Simulation summary

We ran r2SCAN meta-GGA on Sr2AcYO4I2 [#38] (remark: doubtful: the cell and its end members may not have kept one structure) and found that its energy of mixing from SrAcO2I and SrYO2I in the I4mm structure is -3.765 meV/atom.